Calculated properties

At the SevenNet-l3i5 (machine-learned potential) level, Ga3In2N5 (I-4m2, #119) (remark: without LO-TO splitting) shows a top optical phonon of 619 cm⁻¹.
According to r2SCAN+D3(BJ), TaLaBa2O6 (C2/m, #12) has a mean electronic relative permittivity of 4.316 and a long-wavelength refractive index (mean over directions) of 2.078.
At the PBEsol level, Sr2BaAs2 (P-3m1, #164) (remark: doubtful) shows a hole mass (harmonic mean over directions) of 0.590 m_e.
At the GAM level, Hf4AlN4 (I4/m, #87) (at p = 8 GPa) shows a calculated band gap of 0.0 eV.
At the r2SCAN level, PbCs2ClI4Br (I4mm, #107) shows a density of 4.665 g/cm³, a mean distance to the nearest neighbour of 3.117 Å, a lattice constant a of 8.197 Å, a lattice constant c of 11.61 Å, a mean distance from Br to its nearest neighbour of 2.789 Å and a mean distance from I to its nearest neighbour of 2.959 Å.
According to BLYP, NaKRbSb (P63mc, #186) (remark: without LO-TO splitting) has a top optical phonon of 127 cm⁻¹.
At the SCAN+rVV10 level, CaY4Ba (P4/mmm, #123) shows an energy of formation of 0.1 eV per atom.
At the r2SCAN level, In2ZnY (P4/mmm, #123) shows a calculated band gap of 0.0 eV.
According to PBEsol, SnMn2 (P4/nmm, #129) (remark: doubtful) has a lowest optical phonon at the zone centre (negative if imaginary) of 96.87 cm⁻¹.
According to HSE06, Ga2Si2O7 (C2/m, #12) has a calculated band gap of 5.7 eV.
According to revPBE0, Zn4SSeTe2 (I-42m) has a bulk modulus of 54 GPa.
According to SCAN+rVV10, SrGe2P2 (C2/m) has a density of states within about 0.4 eV of the Fermi level of 0.072 states/eV per atom.
At the r2SCAN+D4 level, Cu2SrO2 (I41/amd, #141) shows a volume of 14 Å³ per atom.
According to r2SCAN, NbAs2 (C2/m, #12) ((100) in-plane biaxial strain of -3%) has a lowest optical phonon at the zone centre (negative if imaginary) of 132.0 cm⁻¹.
At the PET-OMAD-S (machine-learned potential) level, ZnHgSTe (Pmm2) shows a volume of 26 Å³ per atom.
At the MACE-MPA-0 (machine-learned potential) level, Zr2ReRh (P4/mmm) (remark: without LO-TO splitting) shows a top optical phonon of 231 cm⁻¹.